At the r2SCAN ΔSCF level, a vacancy of Ge in α-quartz GeO2 (P3121) (charge 0, atom: Ge with 4 O at 1.73 to 1.82 Å, 1.7 Å from the defect) (remark: such values missed their lab check) shows a Ge 2p XPS chemical shift relative to the defect-free host of 0.23 eV, an initial-state component of the germanium 2p XPS chemical shift, referenced to the defect-free host of 0.35 eV and a final-state term of the Ge 2p CLS (referenced to the defect-free bulk) of -0.12 eV.
According to PBEsol ΔSCF on r2SCAN geometries, the H_i–F_i complex in Ge (at the measured lattice, charge 0, atom: Ge with 1 H at 1.82 Å, 1 F at 1.90 Å and 3 Ge at 2.44 to 2.45 Å, 1.8 Å from the defect) (remark: such values missed their lab check; one k-point can split like atoms by about 0.3 eV) has a Ge 2p XPS chemical shift relative to the defect-free host of 0.38 eV.
At the r2SCAN ΔSCF level, the Re_Si defect in zinc-blende SiGe (an ordered alloy, charge -1, atom: Ge with 1 Re at 2.40 Å and 3 Si at 2.41 Å, 2.4 Å from the defect) (remark: such values missed their lab check; one k-point can split like atoms by about 0.3 eV) shows a Ge 2p XPS chemical shift relative to the defect-free host of -0.81 eV, an initial-state component of the germanium 2p XPS chemical shift, referenced to the defect-free host of -0.75 eV and a final-state term of the Ge 2p CLS (referenced to the defect-free bulk) of -0.06 eV.
At the r2SCAN ΔSCF on HSE06 geometries level, a Ge atom (bonded to 1 H at 1.52 Å, 2 Si at 2.35 to 2.41 Å and 1 Ge at 2.42 Å; 1.4 Å into the Si0.75Ge0.25 from the interface) in a stack of SiO2/Si0.75Ge0.25(001) with the substrate at its relaxed lattice constant (remark: atoms' shifts narrowly missed their lab check; one small model of the interface; the alloy is an ordered stand-in) shows a Ge 2p binding energy shift relative to the average inside the Si0.75Ge0.25 layer of -0.16 eV.